{"formula": "TlSbF6", "sg": "C2/m", "xc": "TASK", "remark": "doubtful", "electron effective mass [m_e]": 1.58}